DFT results

[r2SCAN] RbNaMoO4 [P21/m]: absolute value of eQV_zz/h at the sodium nucleus = 1.22 MHz, highest nuclear quadrupole resonance frequency of sodium = 0.632 MHz, electric field gradient V_zz at Mo = -3.82 ×10²¹ V/m², η_Q(Mo) = 0.96, absolute value of eQV_zz/h at the molybdenum nucleus = 2.03 MHz, highest nuclear quadrupole resonance frequency of molybdenum = 0.541 MHz